[r2SCAN+rVV10] Fm-3m MgS(100) on I-42d CuBSe2(110): work of separation = 0.33 J/m², shortest interfacial contact distance = 1.93 Å, dipole-induced potential shift at the interface = -0.92 eV